Calculated properties

Q: What does HSE give for the $\mathrm{O_{i}}$-$\mathrm{Va_{Si}}$ associate in Si (charge -1, spin 1/2, about C2v symmetry, nucleus: Si with 4 Si at 2.36 to 2.37 Å, 6.08 Å from the atom with the most spin, mean of 2 alike) (remark: the isotropic part lacks core polarization)?
A: The ²⁹Si isotropic hf coupling (A$_{xx}$ + A$_{yy}$ + A$_{zz}$)/3 is -12.0 MHz and the ²⁹Si dipolar hyperfine coupling T (A∥ = a$_{iso}$ + 2T) is -1.70 MHz.

Task: estimate the DD-PBE0 on HSE06 geometries result for the point defect $\mathrm{Mn_{Si}}$ in 4H-SiC (space group P6$_{3}$mc, No. 186) (4H polytype, charge +1, spin 1, on the hexagonal site of Si, about C3v symmetry, nucleus: Si with 4 C at 1.88 to 1.90 Å, 3.1 Å from the atom with the most spin, mean of 9 alike) (remark: may be spin-contaminated; the isotropic part lacks core polarization).
Answer: ²⁹Si isotropic hf coupling (A$_{xx}$ + A$_{yy}$ + A$_{zz}$)/3 -13.1 MHz and ²⁹Si dipolar hyperfine coupling T (A∥ = a$_{iso}$ + 2T) -1.18 MHz